Computed values

BiGa(BO3)2 (R-3) by HSE06 -> total magnetic moment per atom 0.00 μB per atom